AlGaSe4Sr (space group Ama2, #40) | HSE (remark: doubtful: it includes the strain energy of another functional's geometry) | formation energy -1.32 eV per atom
MoRu4Al3 (space group P4/mmm) | GGA-PBEsol | formation energy -0.55 eV per atom
AlCTiY2 (space group P4/mmm, #123) | SCAN+rVV10 | formation energy -0.50 eV per atom
AuTiZn2 (space group P4/mmm, #123) | SevenNet-0 (machine-learned potential) | formation energy -0.32 eV per atom
SrPbCdO2ICl (space group Cm) | optB88-vdW (remark: doubtful: it includes the strain energy of another functional's geometry) | formation energy -1.83 eV per atom
InNiTi (space group P-62m, #189) | MACE-MPA-0 (machine-learned potential) | formation energy -0.26 eV per atom
InScGaAl2N5 (space group Cm) | SG4 (remark: doubtful: it includes the strain energy of another functional's geometry) | formation energy -0.90 eV per atom
InO6ScZn3 (space group R3m, #160) | r2SCAN+D3(BJ)-ATM (remark: doubtful: it includes the strain energy of another functional's geometry) | formation energy -2.14 eV per atom
Br2Ca3ISb (space group P4/mmm, #123) | r2SCAN+D3(BJ)+SOC | formation energy -1.98 eV per atom
AgBiF4 (space group P4/mmm) | PBEsol+D4 | formation energy -1.91 eV per atom
Hg3MgS2Te2 (space group R3m, #160) | r²SCAN | formation energy -0.51 eV per atom
WC-type HfS (space group P-6m2, #187) | DFT-LDA | formation energy -1.80 eV per atom